Calculated properties

| Compound | Symmetry | System | Method | Remark | Result |
|---|---|---|---|---|---|
| AlIn5N6 | P31m, No. 157 | (10-10) surface, film thickness 10.4 Å | PBEsol | - | electron affinity 4.8 eV |
| MgTa2O6 | P42/mnm | (100) surface, 9.5 Å film | PET-MAD-S 1.6 (machine-learned potential) | - | surface energy 1.3 J/m2 |
| AlGa5N6 | P31m, No. 157 | (10-10) surface, film thickness 14.3 Å | vdW-DF-C09 | doubtful: it includes the strain energy of another functional's geometry | surface energy 2.1 J/m2 |
| HgRu2Si | P4/mmm, No. 123 | - | PBEsol | - | lowest optical phonon at the zone centre (negative if imaginary) 92.55 cm⁻¹ |